Simulation summary

## ScPd4As2(001) (P4_2/mnm), film thickness 10.0 Å
DFT (PBEsol) results
surface formation energy: 1.3 J/m²